Simulation summary

GaInLu2N5Sc (Imm2) was studied in SevenNet-0+D3(BJ) (machine-learned potential), where its E_f equals -1.3 eV/atom.

Within PBEsol, ClHgI3Pb2 (Cm) is found to have an E_f of -0.7 eV/atom.

AgHfSi (P-6m2) was studied in HSE06 (remark: doubtful: it includes the strain energy of another functional's geometry), where its E_f equals -0.2 eV/atom.

CeO8Sn3 (Pm-3m) was studied in PBEsol, where its E_f equals -1.9 eV/atom.

Within r2SCAN+D3(BJ), Ag2HgS2SnTe2 (C2) is found to have an E_f of -0.2 eV/atom.

Within MACE-MPA-0 (machine-learned potential), Al4CaNi2Sc (Amm2) is found to have an E_f of -0.5 eV/atom.

HgMg2S5Zn2 (R3m) was studied in AM05, where its E_f equals -1.0 eV/atom.

AlLaSi (P6_3/mmc) was studied in HSE06, where its E_f equals -0.8 eV/atom.

CuRh2Sc (P4/mmm) was studied in PBEsol, where its E_f equals -0.5 eV/atom.

Al3Rh2W (P4/mmm) was studied in HSE06, where its E_f equals -0.8 eV/atom.

When InSe (phase not stated) is measured, the formation enthalpy is -118 kJ/mol (298.15 K). Within r2SCAN+D3(BJ), B1 InSe is found to have an E_f of -0.6 eV/atom.

Al3AsIn2P4 (R3m) was studied in LDA (remark: doubtful: it includes the strain energy of another functional's geometry), where its E_f equals -0.4 eV/atom.

Al7P6As (R3m) was studied in r²SCAN, where its E_f equals -0.7 eV/atom.

Within PBEsol, GaHfMo (I4mm) is found to have an E_f of -0.2 eV/atom.

Within r²SCAN, I2O6RbTl (Pm) is found to have an E_f of -0.8 eV/atom.

Within PBEsol, Cu3PSSe3 (Cm) is found to have an E_f of -0.2 eV/atom.

Within HSE06, AsS2Sc (P1) is found to have an E_f of -1.3 eV/atom.

Within rMS-RPBEl, Hf2NZr (Cmmm) is found to have an E_f of -0.9 eV/atom.

Hg4SSe3 (P-4m2) was studied in PBEsol, where its E_f equals -0.2 eV/atom.

MgZr3Ti2 (P4/mmm) was studied in r2SCAN-L, where its E_f equals 0.0 eV/atom.

Within r²SCAN, HgMgSe4Zn2 (P-4m2) is found to have an E_f of -0.8 eV/atom.

AcLuNa2Se4 (P2/m) was studied in r2SCAN+SOC, where its E_f equals -1.9 eV/atom.

Ti2NbNi (P4/mmm) was studied in r²SCAN, where its E_f equals -0.2 eV/atom.

Within r2SCAN+D3(BJ), Al2Mg2Se3Te2 (P-3m1) is found to have an E_f of -1.0 eV/atom.

Within SevenNet-0 (machine-learned potential), Cu3SbTe4 (P-43m) is found to have an E_f of -0.1 eV/atom.

Ba3La2O9Y2 (R3) was studied in LDA (remark: doubtful: it includes the strain energy of another functional's geometry), where its E_f equals -3.4 eV/atom.

ZrHf2CN2 (Imm2) was studied in PBEsol, where its E_f equals -1.6 eV/atom.

Ba3O3Sr (R3m) was studied in vdW-DF-C09, where its E_f equals -2.4 eV/atom.

Within PET-OMat-S (machine-learned potential), I5LiNa4 (Immm) is found to have an E_f of -1.4 eV/atom.

BeCd2MgS4 (Pm) was studied in PBEsol, where its E_f equals -0.9 eV/atom.

Within r²SCAN, CuZnZr2 (P4/mmm) is found to have an E_f of -0.2 eV/atom.

Within PBEsol, NaKSeO4 (I-4) is found to have an E_f of -1.4 eV/atom.